Calculated properties

## Zn2SeS [P-4m2]
r2SCAN meta-GGA results
net magnetic moment: 0.0 μB/atom

## tetragonal HgBeS2 [#122]
Boltzmann equation in the hybrid HSE06 results
share of the lattice thermal conductivity that is tunnelling between modes at 300 K by the Boltzmann equation in HSE06: 7.10 %
ratio of the best direction's lattice thermal conductivity to the worst's at 300 K by the Boltzmann equation in HSE06: 1.20
lattice thermal conductivity in its worst direction at 300 K by the Boltzmann equation in HSE06: 2.32 W/(m K)
mean width of the phonons, as a share of their frequency, at 300 K by the Boltzmann equation in HSE06: 2.66 %
mean lattice thermal conductivity in HSE06 at 300 K: 2.63 W/(m K)

## monoclinic Ca2AlPN4 [#11]
HSE06 hybrid DFT results
net magnetic moment: 0.0 μB/atom

## alpha-diplatinum silicide
G₀W₀@r2SCAN results
lifetime of electrons at 2 eV by G0W0: 9.6 fs
inelastic mean free path of electrons at 2 eV by G0W0: 11.5 nm
inelastic mean free path of electrons at 5 eV by G0W0: 2.2 nm
lifetime of holes at 2 eV by G0W0: 13.4 fs
inelastic mean free path of holes at 2 eV by G0W0: 9.3 nm

## orthorhombic Gd2TiO5, gap: HSE06, wavelength: 229, period: 92, width: 28, height: 138
r2SCAN+U with the gap of HSE06, with independent particles results
film's refractive index n at 229 nm: 2.63
film's extinction coefficient k at 229 nm: 0.16

## calcite-type vanadium borate
r2SCAN+U results
bulk modulus: 204 GPa

## monoclinic AgCdAlTe3 [#8]
strained cells' levels (r2SCAN, without spin-orbit coupling) results
electrons' deformation potential: 5.2 eV

## trigonal Te [P3121]
r2SCAN+rVV10 results
calculated band gap: 0.3 eV
observed: band gap 0.32 eV (298 K)

## orthorhombic BaGe6N8 [#44]
r2SCAN meta-GGA results
bulk modulus: 131 GPa

## cubic BaF2 [Fm-3m]
r2SCAN meta-GGA results
formation energy: -4.2 eV/atom
observed: formation enthalpy -287.9 kcal/mol, or -4.162 eV/atom (298 K)

## tetragonal SrHgCl4 [#88]
r2SCAN meta-GGA results
volume: 28 Å³/atom

## orthorhombic ordered InSb0.25P0.75 [#38], temperature: 300
Boltzmann equation in the hybrid HSE06 results
mean lattice thermal conductivity at 300 K by the Boltzmann equation in HSE06: 17.39 W/(m K)
lattice thermal conductivity in its worst direction at 300 K by the Boltzmann equation in HSE06: 15.59 W/(m K)
ratio of the best direction's lattice thermal conductivity to the worst's at 300 K by the Boltzmann equation in HSE06: 1.30
mean width of the phonons, as a share of their frequency, at 300 K by the Boltzmann equation in HSE06: 0.54 %
share of the lattice thermal conductivity that is tunnelling between modes at 300 K by the Boltzmann equation in HSE06: 0.27 %

## monoclinic Cu2HgGeTeSe3 [#8], (11-1) slab
r2SCAN meta-GGA results
surface energy: 0.4 J/m2

## Ca2Zn2Si3 [Cmcm]
isotropic Eliashberg theory in r2SCAN results
superconducting temperature by isotropic Eliashberg theory in r2SCAN, with any correction for spin-orbit coupling: 0.4 K

## tetragonal Sc2MoO6 [#136]
HSE06 hybrid DFT results
volume: 12 Å³/atom

## Ti4ZnBi2 [I4/mcm], (411) surface
r2SCAN meta-GGA results
work function: 3.9 eV